Simulation summary

| compound | space group | system | method | remark | isotropic hyperfine parameter a for zirconium-91 [MHz] |
|---|---|---|---|---|---|
| monoclinic ZrO$_2$ | - | N dopant on an O site neighboring a N dopant on an O site, charge +1, spin 1/2, on the O site with 3 Zr at a mean 2.09 Å and the O site with 3 Zr at a mean 2.09 Å, about C1 symmetry, nucleus: Zr with 6 O at 2.04 to 2.30 Å and 1 N at 2.22 Å, 3.07 Å from the atom with the most spin | PBEsol on HSE06 geometries | the isotropic part is numerically unsure by about 3 MHz; the isotropic part lacks core polarization | -53.5 |
| ordered Hf$_{0.5}$Zr$_{0.5}$O$_2$ | Pc | W dopant on a Hf site neighboring an Al dopant on a Zr site, polar orthorhombic phase, Hf and Zr in alternate (001) planes, charge +2, spin 1/2, about C1 symmetry, nucleus: Zr with 7 O at 2.06 to 2.30 Å, 3.64 Å from the atom with the most spin | PBEsol on HSE06 geometries | the isotropic part is numerically unsure by about 3 MHz; the isotropic part lacks core polarization | 5.30 |